Computed values

r2SCAN-L predicts that Cr substituting for Se (site 2 of 2) in β-SeO2 (Pmc21) (1 in 8) has a total magnetic moment per cell of 2 μ_B and a highest spin moment of any atom of 1.853 μ_B.

r2SCAN+rVV10 gives a Cl atom occupying an O lattice site (site 3 of 4) in Ba2VO4 (P2_1/c) (substitution level 1/16) a total magnetic moment per cell of 5 μ_B and a highest spin moment of any atom of 1.320 μ_B.

r²SCAN gives a Mo atom occupying a Sn lattice site in rocksalt stannous telluride (Fm-3m) (substitution level 1/16) a total magnetic moment per cell of 4 μ_B and a highest spin moment of any atom of 3.125 μ_B.

r²SCAN predicts that N substituting for O (next to 3 Mg and 1 Ti) in inverse spinel Mg2TiO4 (Imma) (1 in 16) has a total magnetic moment per cell of 1 μ_B and a highest spin moment of any atom of 0.547 μ_B.

PBEsol gives the neutral Zr vacancy (6-fold site) in Zr2N2O (C2/m) (cell size N_atoms = 30) (remark: doubtful: the moment doesn't fit the electron count, so bands are partly filled on this k-mesh) a total magnetic moment per cell of 2.914 μ_B and a highest spin moment of any atom of 0.575 μ_B.

r2SCAN+rVV10 gives a vanadium atom occupying a Cr lattice site (site 1 of 2) in Cr3Mn3O8 (C2/m) (substitution level 1/6) (remark: not the ground state) a total magnetic moment per cell of 45 μ_B and a highest spin moment of any atom of 4.134 μ_B.

rev-vdW-DF2 predicts that the neutral Ca vacancy (next to 2 Se and 4 Te) in ordered CaSe0.5Te0.5 (P4/mmm) (cell size N_atoms = 32) (remark: doubtful) has a total magnetic moment per cell of 0.001 μ_B.

LDA predicts that the neutral N vacancy (next to 1 Ge and 3 Zr) in Zr3Ge2SiN8 (Imm2) (cell size N_atoms = 28) (remark: doubtful: the moment doesn't fit the electron count, so bands are partly filled on this k-mesh) has a total magnetic moment per cell of 0.582 μ_B and a highest spin moment of any atom of 0.135 μ_B.

LDA predicts that As substituting for S in Mg2OS (Pmmn) (1 in 8) has a total magnetic moment per cell of 1 μ_B and a highest spin moment of any atom of 0.630 μ_B.

PBEsol predicts that a P atom occupying a S lattice site (site 3 of 3) in Y3NiAlS7 (P6_3) (substitution level 1/14) (remark: doubtful: two programs disagree under PBEsol) has a total magnetic moment per cell of 2.943 μ_B.

PBEsol+SOC predicts that a P atom occupying a Se lattice site in NaAlSe2 (I-42d) (substitution level 1/16) has a total magnetic moment per cell of 0.998 μ_B, a highest spin moment of any atom of 0.317 μ_B and a largest magnitude of the atomic orbital moment μL of 0.001 μ_B.

r2SCAN0 gives neutral H at an interstitial site in Y3Sc2In2N7 (R3m) (cell size N_atoms = 42) (remark: doubtful) a total magnetic moment per cell of 0.500 μ_B and a highest spin moment of any atom of 0.049 μ_B.

r2SCAN+rVV10 gives the neutral Co vacancy in Y2CoNiO6 (R-3) (cell size N_atoms = 40) a total magnetic moment per cell of 7 μ_B and a highest spin moment of any atom of 1.521 μ_B.

MS2 gives a C atom occupying an O lattice site (5-fold site) in dicalcium stannate (Pbam) (substitution level 1/32) a total magnetic moment per cell of 2 μ_B and a highest spin moment of any atom of 0.782 μ_B.

PBEsol predicts that a neutral Br antisite on the Pb site in BaPbHgO2Br2 (Cm) (cell size N_atoms = 28) has a total magnetic moment per cell of 1 μ_B and a highest spin moment of any atom of 0.363 μ_B.

vdW-DF-C09 predicts that Ge substituting for P (site 4 of 4) in In2GaP3 (Pmm2) (1 in 12) (remark: doubtful) has a total magnetic moment per cell of 0.000 μ_B and a highest spin moment of any atom of 0.000 μ_B.

r²SCAN gives a neutral H interstitial in RbLiSe (P4/nmm) (24-atom cell) a total magnetic moment per cell of 1 μ_B and a highest spin moment of any atom of 0.291 μ_B.

LDA predicts that a Pt atom occupying a Te lattice site (6-fold site) in Te4O9 (R-3) (substitution level 1/8) has a total magnetic moment per cell of 1.965 μ_B and a highest spin moment of any atom of 0.536 μ_B.

HSE12 predicts that the neutral Te vacancy in VPt2Se4Te2 (C2/m) (cell size N_atoms = 27) has a total magnetic moment per cell of 6.029 μ_B and a highest spin moment of any atom of 1.974 μ_B.

PBEsol gives Sb substituting for Mg in Ca2MgS3 (P-3m1) (1 in 4) (remark: doubtful) a total magnetic moment per cell of 0.444 μ_B and a highest spin moment of any atom of 0.092 μ_B.

r²SCAN predicts that a Bi atom occupying a Mg lattice site (site 3 of 3) in Mg3Cd3S5Se (Pm) (substitution level 1/6) has a total magnetic moment per cell of 1 μ_B and a highest spin moment of any atom of 0.282 μ_B.

r2SCAN+rVV10 gives a neutral Nb antisite on the Mg site in MgNbOsGa (F-43m) (cell size N_atoms = 32) (remark: doubtful: the moment doesn't fit the electron count, so bands are partly filled on this k-mesh) a total magnetic moment per cell of 1.668 μ_B and a highest spin moment of any atom of 0.685 μ_B.

r²SCAN predicts that an Au atom occupying a Cd lattice site in cadmium carbodiimide (R-3m) (substitution level 1/8) has a total magnetic moment per cell of 1 μ_B and a highest spin moment of any atom of 0.421 μ_B.

r²SCAN gives an Au atom occupying a Ga lattice site in delafossite silver gallate (R-3m) (substitution level 1/7) a total magnetic moment per cell of 2 μ_B and a highest spin moment of any atom of 0.854 μ_B.

r2SCAN+D4 gives the neutral P vacancy (site 1 of 3) in ordered InP0.375As0.625 (R3m) (cell size N_atoms = 48) (remark: doubtful) a total magnetic moment per cell of 0.346 μ_B and a highest spin moment of any atom of 0.036 μ_B.

HISS predicts that an Ag atom occupying a Mg lattice site in MgV2O4 (Imma) (substitution level 1/4) has a total magnetic moment per cell of 15 μ_B and a highest spin moment of any atom of 1.708 μ_B.

r²SCAN predicts that a Ba atom occupying a K lattice site in K2Ag2TiSe4 (C222) (substitution level 1/8) has a total magnetic moment per cell of 1 μ_B and a highest spin moment of any atom of 0.354 μ_B.

r²SCAN predicts that a Sn atom occupying a Sb lattice site (site 1 of 4) in a sheet of ordered Sb2Se1.5Te1.5 (12.5% Sn doping) (remark: doubtful: the moment doesn't fit the electron count, so bands are partly filled on this k-mesh) has a total magnetic moment per cell of 0.778 μ_B and a highest spin moment of any atom of 0.129 μ_B.

r²SCAN predicts that a Cr atom occupying a Pd lattice site in pyrite-type palladium dinitride (substitution level 1/16) (remark: doubtful: the moment doesn't fit the electron count, so bands are partly filled on this k-mesh) has a total magnetic moment per cell of 3.407 μ_B and a highest spin moment of any atom of 2.905 μ_B.

WC predicts that a Pd atom occupying a Cu lattice site in wurtzite-stannite MgCu2SiS4 (substitution level 1/8) has a total magnetic moment per cell of 1 μ_B and a highest spin moment of any atom of 0.415 μ_B.

r²SCAN predicts that an In atom occupying a Zn lattice site (site 3 of 6) in ordered Mg0.25Zn0.75S0.875Se0.125 (P3m1) (substitution level 1/18) (remark: doubtful: the moment doesn't fit the electron count, so bands are partly filled on this k-mesh) has a total magnetic moment per cell of 0.875 μ_B and a highest spin moment of any atom of 0.209 μ_B.

PBEsol gives neutral F at an interstitial site in ScSi2NbO8 (I-4) (cell size N_atoms = 48) a total magnetic moment per cell of 1 μ_B and a highest spin moment of any atom of 0.392 μ_B.